MACE-MPA-0 (machine-learned potential) predicts that ZrN (P6₃/mmc) (initialized in the P63mc phase) has an energy of formation of -1.4 eV per atom. As measured, ZrN (Fm-3m) has a formation enthalpy of -87 kcal/mol (298 K).
SCAN gives Ga₃AlN₂P₂ (Cm) (remark: doubtful: it includes the strain energy of another functional's geometry) an energy of formation of -0.4 eV per atom.
GGA-PBE predicts that Ho₂CoGa₁₀ (I4/mmm) has an energy of formation of -0.3 eV per atom.
GGA-PBEsol predicts that HfZrC₂ (P4/nmm) has an energy of formation of -1.0 eV per atom.
GGA-PBE predicts that SnSi2 (Imm2) has an energy of formation of 0.1 eV per atom.
PW91 predicts that Hf₃Ru₂N₅ (Immm) (remark: doubtful: it includes the strain energy of another functional's geometry) has an energy of formation of -1.0 eV per atom.
r2SCAN+D3(BJ) predicts that CsLiGe₂ (Imm2) (remark: doubtful: it includes the strain energy of another functional's geometry) has an energy of formation of 0.1 eV per atom.
GGA-PBEsol predicts that HfTiSe₄ (R3̄m) has an energy of formation of -0.9 eV per atom.
GGA-PBEsol gives BeTiCTe (I212121) (remark: doubtful: it relaxed to a cell whose proportions differ from the given one's by over 8%) an energy of formation of 0.1 eV per atom.
SevenNet-l3i5 (machine-learned potential) gives TaNbC₂ (Pmmn) an energy of formation of -0.6 eV per atom.
GGA-PBEsol gives MgZnSe₂ (R3m) an energy of formation of -0.9 eV per atom.
GGA-PBEsol gives Bi₂SbTe₃ (P3̄m1) an energy of formation of -0.1 eV per atom.
SevenNet-0 (machine-learned potential) predicts that GeO₂ (Pna2₁) has an energy of formation of -1.7 eV per atom. Experiment gives GeO2 (phase not stated) a formation enthalpy of -538 kJ/mol (298 K).
MACE-MPA-0 (machine-learned potential) predicts that Sr₂ZrOsO₆ (P4/mmm) has an energy of formation of -2.6 eV per atom.
SevenNet-0 (machine-learned potential) predicts that RhPtAl2 (P4/mmm) (remark: doubtful: it relaxed to a cell whose proportions differ from the given one's by over 8%) has an energy of formation of -1.1 eV per atom.
GGA-PBEsol predicts that GeSi₃O₈ (Pmmm) has an energy of formation of -2.5 eV per atom.